Cr6GaGe (Pm-3), Pb substituting for Ga, 1 in 4 by r2SCAN-L (remark: doubtful: it includes the strain energy of another functional's geometry) -> substitution energy E_sub 3.13 eV
γ2-Mn5Al8 (R3m), Ru substituting for Al (next to 8 Al and 3 Mn), 1 in 16 by r2SCAN+rVV10 -> DOS within ~0.4 eV of EF 0.449 states/eV per atom, spin polarisation of the electronic states near the Fermi level -32.99 %, total spin magnetic moment of the cell 30.65 μB, maximum local spin moment 3.474 μB
Mg2PN3 (Cmc21), In_Mg center, 1 in 16 by BLYP -> total spin magnetic moment of the cell 0.999 μB, maximum local spin moment 0.255 μB
CoLaBC (P4/nmm), C_i⁰ center, 32-atom cell by HISS -> DOS within ~0.4 eV of EF 0.162 states/eV per atom, spin polarisation of the electronic states near the Fermi level 9.47 %, total spin magnetic moment of the cell 9.966 μB, maximum local spin moment 1.527 μB
germanium(IV) sulfide (Fdd2), (010) facet, 20.7 Å film by GGA-PBEsol -> surface energy γ 0.26 J/m²
Al6In2AsSb7 (P3m1), Sb_In⁰ center (next to 3 As and 1 Sb), 48-atom cell by r2SCAN meta-GGA -> calculated largest eigenvalue gap in the neighborhood of the Fermi level 0.698 eV, calculated ε(lowest unoccupied) − ε(highest occupied) 0.698 eV
RuNb5 (C2/m), Sc_Nb center (site 1 of 3), 1 in 20 by GGA-PBEsol -> length of lattice vector a 4.534 Å, b 13.82 Å, unit-cell edge length c 3.215 Å, average nearest-neighbor distance at the 8-coordinate dopant site 2.828 Å, relative change in mean atomic volume 0.495 %
SnZn2Te4 (Fmm2) by r2SCAN meta-GGA -> length of lattice vector a 8.653 Å, b 8.657 Å, unit-cell edge length c 12.12 Å, crystallographic density Dx 5.559 g/cm^3, mean nearest-neighbour (NN) spacing 2.676 Å, average distance between Sn and its 4 nearest neighbours 2.785 Å
parkerite-type Bi2Ni3Se2 by HSE06 hybrid DFT -> DOS within ~0.4 eV of EF 0.235 states/eV per atom
ZrHf3Se4H8 (R3m) by PET-OMAD-S (machine-learned potential) -> ΘD (elastic) 485.5 K
HfTi3C2N2 (P4mm), (110) surface, 6.5 Å film by GGA-PBEsol -> work function Φ 3.39 eV
CaMgGa3 (I-4m2), (100) surface, 8.5 Å film by r2SCAN-L (remark: doubtful) -> DOS within ~0.2 eV of EF 0.385 states/eV per atom